{"compound": "EtI adsorbed on Mo(110), with half a layer of O in threefold hollows (2×1)", "system": "adsorbed as the whole molecule, 0.89 per square nanometre", "method": "rev-vdW-DF2", "length of the shortest adsorbate-to-surface I-Mo bond [Å]": 2.94}
{"compound": "SiCl3I/Mo3Si(110) (Si-terminated)", "method": "rev-vdW-DF2", "remark": "an adsorbed state has a lower form, perhaps behind a barrier", "d(I_ads–Mo_surf), shortest [Å]": 2.94, "max. Cl-Si bond length (adsorbate) [Å]": 2.05, "intramolecular Si–I bond length of the adsorbed species [Å]": 2.50}
{"compound": "SiI3/Mo5Si3(110) (Si-terminated)", "method": "rev-vdW-DF2", "remark": "some starts fell apart, so it may be short-lived", "d(I_ads–Mo_surf), shortest [Å]": 2.92, "d(Si_ads–Mo_surf), shortest [Å]": 2.48, "nearest-neighbor distance from adsorbate Si to surface Si [Å]": 2.87, "max. I-Si bond length (adsorbate) [Å]": 2.64}